Computed values

At the LDA on r2SCAN+rVV10 geometries level, a free-standing (100) film of 8 cation layers cut from tetragonal (P42/nmc) Hf0.5Zr0.5O2 (indexed on a 3.6 × 3.6 × 5.2 Å cell, Hf and Zr in alternate planes, with 1 × (3 O replaced by 2 N) on each face per 37 Å² cell) (remark: not checked against measurements; it may have no barrier to the lower form; only metastable) shows a surface energy γ (mean of both faces, relative to the crystal and free NH3 and H2O at 0 K) of 3.66 J/m2, a total energy referenced to the monoclinic (P21/c) bulk crystal and isolated NH₃ and H₂O at T = 0 K of 1144.6 meV per cation and an absolute electrostatic potential energy difference between the vacuum regions on either side of the slab of 0.26 eV.